Computed values

| compound | system | theory | remark | lower-bound log₁₀ uptake-rate ratio, TiN(100)/SiO2, at 150 °C | lower-bound log₁₀ uptake-rate ratio, TiN(100)/SiO2, at 250 °C | lower-bound log₁₀ uptake-rate ratio, TiN(100)/SiO2, at 350 °C | upper end of the estimated range of log10 of the TiN(100)-to-SiO2 uptake rate ratio at 150 °C | upper end of the estimated range of log10 of the TiN(100)-to-SiO2 uptake rate ratio at 250 °C | upper end of the estimated range of log10 of the TiN(100)-to-SiO2 uptake rate ratio at 350 °C |
|---|---|---|---|---|---|---|---|---|---|
| bare TiN(100) vs. amorphous SiO2 (4.1 OH nm⁻²) | initial uptake of Mo(C6H6)2 after the inhibitor acetylacetone (enol) (100 Pa; a full layer wherever it stays), precursor at 10 Pa | transition-state theory on optB88-vdW//r2SCAN+rVV10 (no better than guessing on published processes) | r2SCAN+rVV10 missed its lab check on sticking probabilities; first steps on ideal surfaces, not a film's selectivity; one patch of a glass that a learned potential made; the limits are for a further step that takes 1 s or no time; the slab has a lower form; this approach missed its lab check on selectivity; uptake on SiO2 may be too low; uptake on TiN(100) is rough | -42.7 | -34.8 | -29.2 | -39.3 | -29.1 | -22.1 |